Simulation summary

r2SCAN predicts that Lu6O18Sc5Tl [P21/c, No. 14] has a volume of 12.2 Å³ per atom.